Simulation summary

Q: What does DFT (r2SCAN) give for In2STe2 (Cm, no. 8)?
A: The volume is 34.1 Å³/atom.

Task: estimate the DFT (r2SCAN) result for NiB4 (R-3m, no. 166) (-2% biaxial strain in the (0001) plane).
Answer: strain normal to the (0001) plane 1.375 %

Task: estimate the DFT (r2SCAN) result for ZrNi2Si2 (I4/mmm, no. 139) (-2.25% biaxial strain in the (110) plane).
Answer: strain normal to the (110) plane 2.269 %

Q: What does WC give for Sr2AuO2F (R-3m, no. 166) (remark: doubtful)?
A: The mean electron effective mass is 0.87 m_e.